Simulation summary

cubic yttrium sesquioxide, hafnium–zirconium complex (Hf_Y–Zr_Y), charge +1, spin 1/2, on the Y site with 6 O at a mean 2.28 Å and the Y site with 6 O at a mean 2.28 Å, about C1 symmetry, nucleus: O with 1 Zr at 2.26 Å and 3 Y at 2.28 to 2.36 Å, 2.26 Å from the atom with the most spin / r²SCAN on HSE06 geometries / quadrupolar coupling constant χ of oxygen-17: -1.65 MHz / atomic spin population (Voronoi partitioning): 0.014 electrons
InGaZnO4, recoiling O atom, layered, Ga/Zn-ordered structure, axes b < a < c, bonded to 1 Ga and 3 In, 182-atom cell at 0 K, kicked along [-1 0.76 0.51], 20° from pointing at a bonded neighbour, on a line that passes 0.8 Å from the In atom 2.1 Å ahead, one trajectory after a recoil of 29.7 eV / RPBE on r²SCAN geometries (remark: not checked against measurements; may depend on the k-points and the cell's size) / total formation energy of the relaxed residual defects: 5.68 eV